Calculated properties

At the PBE (216 sites) and PyCCE level, 3C-SiC:OV⁰ [side: Ge, strain (%): (−1, −1, 0), ¹³C abundance: 0.7%, ²⁹Si abundance: 1%] shows a number of nuclear memories per center of 0.189, a T2* (Ramsey) of 3.87 µs and a Hahn-echo T2 of 3.36 ms. At the PBE (216 sites) and PyCCE level, the NV defect (q = −1) in 3C-SiC with strain components of +2%, +2% and +2% and isotopic fractions of 2.7% carbon-13 and 2% silicon-29 shows a number of nuclear memories per center of 0.591, a T2* (Ramsey) of 0.899 µs and a Hahn-echo T2 of 1.45 ms. At the r2SCAN hyperfine tensors level, NV (charge state −1) in diamond with a C-13 isotope fraction of 2.5% under an applied strain of (+1, +1, +1)% shows a number of nuclear memories per center of 1.02.